Calculated properties

According to r2SCAN meta-GGA, tetragonal Nb2Co (332) in I4/mcm, tetragonal (non-spin-polarized) has a surface formation energy of 2.66 J/m^2.